First-principles data

r²SCAN run on cubic aluminium arsenide, substitutional vanadium impurity at the Al site, total magnetic moment 2 μB for q = 0 and 3 μB for q = -1 (remark: such values missed their lab check) finished: PL FWHM (0 K, hole capture, initial charge -1) = 0.15 eV
HSE run on wurtzite gallium mononitride (P6_3mc), Ta_i defect, total spin moment of 1 μB in the +4 charge state and 0 μB in the +3 charge state, with a metastable structure in the +3 charge state (remark: the same atoms are lower as another defect; such values missed their lab check) finished: full width at half maximum of the emission band at 0 K for electron capture at charge +4 = 0.32 eV